Computed values

With DD-r2SCANH with spin-orbit coupling, we obtain for ZnBeO₂ in Pna2₁, orthorhombic an Eg^dir − Eg (DD-r2SCANH) of 0.00 eV.
With hybrid DFT (HSE06), we obtain for TbBiCl6 in C2 (remark: 4f levels left out) a calculated band gap Eg of 5.1 eV.